Simulation summary

## (MeCp)Ir(CHD)/N2H4 thermal ALD process for Ir on Ir(100), doses: 10 Pa for 2 s then 100 Pa for 10 s, with 5 s purges, chd: 1,3-cyclohexadiene
a mean-field microkinetic model on rev-vdW-DF2 (worse than guessing on published processes) results
remark: this model missed its lab check; the precursor already loosens a ligand as it lands; the model has no sink for the precursor's carbon, so any that stays limits growth; no growth of Ir, with solid C favoured; that may be false, as this functional puts deposition too far uphill
net Ir growth per cycle at 100 °C: 0.00 atoms/nm²
net Ir growth per cycle at 200 °C: 0.00 atoms/nm²
net Ir growth per cycle at 300 °C: 0.059 atoms/nm²